PET-OMat-S (machine-learned potential) gives Ge2N2O (Cmc2_1) (+1.2% uniaxial strain along [001]) a ΔE vs. the undeformed cell of 1.488 meV atom⁻¹ and an applied uniaxial stress (σ > 0 for tension) of 2.557 GPa.
MACE-MPA-0+D3(BJ) (machine-learned potential) predicts that a two-dimensional crystal of molybdenum diselenide (-1% biaxial strain in its plane) has a ΔE vs. the undeformed cell of 2.836 meV atom⁻¹ and a mean normal membrane stress (tension positive) of -1.520 N/m.
CHGNet 0.3.0 (machine-learned potential) predicts that HfZrPdPtSi2 (Pmc2_1) (+1.6% biaxial strain in the (010) plane, other dimensions held) has a ΔE vs. the undeformed cell of 7.578 meV atom⁻¹ and a mean in-plane stress σ∥ (positive = tensile) of 4.425 GPa.
DFT-PBE gives ordered AlP0.75Sb0.25 (R3m) (-2% uniaxial strain along [0001]) a ΔE vs. the undeformed cell of 3.831 meV atom⁻¹ and an applied uniaxial stress (σ > 0 for tension) of -2.626 GPa.
DFT (LDA) gives Sr2CuO4 (I4/mmm) (-1.5% uniaxial strain along [001]) a ΔE vs. the undeformed cell of 2.212 meV atom⁻¹ and an applied uniaxial stress (σ > 0 for tension) of -3.680 GPa.
DFT (r2SCAN) gives lead metaniobate (R3) (+0.5% biaxial strain in the (0001) plane) a ΔE vs. the undeformed cell of 0.212 meV atom⁻¹ and a mean in-plane stress σ∥ (positive = tensile) of 0.936 GPa.
SevenNet-l3i5 (machine-learned potential) gives CoNiF4 (P2_1/c) (-2.25% uniaxial strain along [010], other dimensions held) a ΔE vs. the undeformed cell of 2.357 meV atom⁻¹ and an applied uniaxial stress (σ > 0 for tension) of -2.840 GPa.
rigid-ion Morse (force field) predicts that n = 3 Ruddlesden–Popper Sr4Ti3O10 (+1.6% uniaxial strain along [100]) has a ΔE vs. the undeformed cell of 1.535 meV atom⁻¹ and an applied uniaxial stress (σ > 0 for tension) of 2.354 GPa.
MACE-MPA-0+D3(BJ) (machine-learned potential) gives CuPt-ordered InGaP2 (R3m) (+1.5% biaxial strain in the (0001) plane) a ΔE vs. the undeformed cell of 4.597 meV atom⁻¹ and a mean in-plane stress σ∥ (positive = tensile) of 2.078 GPa.
PET-MAD-S 1.6 (machine-learned potential) gives Ti3VB4 (Pm) (+3% biaxial strain in the (001) plane, other dimensions held) a ΔE vs. the undeformed cell of 24.85 meV atom⁻¹ and a mean in-plane stress σ∥ (positive = tensile) of 12.44 GPa.
PET-OMat-S (machine-learned potential) predicts that Ti (Fm-3m) (+0.8% uniaxial strain along [110]) has a ΔE vs. the undeformed cell of 0.306 meV atom⁻¹ and an applied uniaxial stress (σ > 0 for tension) of 0.709 GPa.
SevenNet-0 (machine-learned potential) predicts that ordered NiGe0.5Si0.5 (P2_1/m) (+2% biaxial strain in the (001) plane) has a ΔE vs. the undeformed cell of 4.013 meV atom⁻¹ and a mean in-plane stress σ∥ (positive = tensile) of 2.452 GPa.
MACE-MPA-0+D3(BJ) (machine-learned potential) predicts that TiSiN2O (Cc) (-1.2% biaxial strain in the (001) plane) (remark: doubtful: it relaxed to a cell whose proportions differ from the given one's by over 8%) has a ΔE vs. the undeformed cell of 2.811 meV atom⁻¹ and a mean in-plane stress σ∥ (positive = tensile) of -2.733 GPa.
SevenNet-0 (machine-learned potential) predicts that Cu2FeSiTe4 (Fmm2) (+0.8% biaxial strain in the (001) plane) has a ΔE vs. the undeformed cell of 0.388 meV atom⁻¹ and a mean in-plane stress σ∥ (positive = tensile) of 0.301 GPa.
PET-OMat-S (machine-learned potential) gives ordered Ge0.5Si0.5O2 (P2_1) (+3% uniaxial strain along [100]) a ΔE vs. the undeformed cell of 2.308 meV atom⁻¹ and an applied uniaxial stress (σ > 0 for tension) of 1.612 GPa.
DFT (r2SCAN) gives a two-dimensional crystal of VReS4 (+1.5% uniaxial strain along a shortest lattice vector) a ΔE vs. the undeformed cell of 2.499 meV atom⁻¹ and a uniaxial membrane stress (negative in compression) of 1.892 N/m.
DFT-PBEsol gives ordered Mg0.25Cd0.5Zn0.25O (P3m1) (-4.5% biaxial strain in the (0001) plane, other dimensions held) a ΔE vs. the undeformed cell of 44.87 meV atom⁻¹ and a mean in-plane stress σ∥ (positive = tensile) of -12.20 GPa.
SevenNet-l3i5 (machine-learned potential) predicts that ScTaO4 (Cmc21) (+1.6% biaxial strain in the (100) plane) has a ΔE vs. the undeformed cell of 4.209 meV atom⁻¹ and a mean in-plane stress σ∥ (positive = tensile) of 3.109 GPa.
DFT-PBE predicts that LaLuF6 (P2/m) (+1.6% uniaxial strain along [010]) has a ΔE vs. the undeformed cell of 0.943 meV atom⁻¹ and an applied uniaxial stress (σ > 0 for tension) of 1.572 GPa.
DFT-PBE gives ordered NiSi0.25Ge0.75 (Pm) (+1% biaxial strain in the (010) plane) (remark: doubtful) a ΔE vs. the undeformed cell of 1.396 meV atom⁻¹.
DFT-PBE predicts that ordered Sn0.5Si0.5O2 (Cmmm) (-4.5% biaxial strain in the (100) plane) has a ΔE vs. the undeformed cell of 71.26 meV atom⁻¹ and a mean in-plane stress σ∥ (positive = tensile) of -27.05 GPa.
DFT-PBEsol gives Ag2Cu3Se4 (P-43m) (-1.6% biaxial strain in the (001) plane) a ΔE vs. the undeformed cell of 1.456 meV atom⁻¹ and a mean in-plane stress σ∥ (positive = tensile) of -0.657 GPa.
PBE+D3 gives Mg3PAs (Pmm2) (+2% biaxial strain in the (001) plane) a ΔE vs. the undeformed cell of 6.666 meV atom⁻¹ and a mean in-plane stress σ∥ (positive = tensile) of 2.192 GPa.
SevenNet-l3i5 (machine-learned potential) gives NiAu (C2/m) (-2% biaxial strain in the (100) plane) a ΔE vs. the undeformed cell of 9.966 meV atom⁻¹ and a mean in-plane stress σ∥ (positive = tensile) of -5.652 GPa.